Computed values

We ran GGA-PBE on Ni3Ga (Pm-3m) (on the lattice of Ni3Si) and found that its magnetization M is 0.2 Bohr magnetons per atom. In the lab, Ni3Ga (Pm-3m) shows a saturation moment per atom of 0.122 μB (doped with 1 at.% Fe; printed per Fe atom, magnetization).